Computed values

Calculations on a freestanding [2-1-10]-oriented nanowire, 0.43 nm in diameter, of hexagonal WC (P-6m2, hexagonal) (4-atom W₂C₂ repeat unit, competing spin configuration, largest moment 0.12 μB, sum of moments 0.22 μB) with DFT-r2SCAN (remark: partly reconstructed from the ideal cut) yield a relative energy per 4-atom cell (above its nonmagnetic state) of 0.011 eV. Calculations on a freestanding [100]-oriented nanowire, 0.49 nm in diameter, of tetragonal TaP (I4₁md, tetragonal) (4-atom Ta₂P₂ repeat unit, competing spin configuration, largest moment 0.08 μB, sum of moments 0.04 μB) with DFT-r2SCAN yield a relative energy per 4-atom cell (above its nonmagnetic state) of 0.00 eV.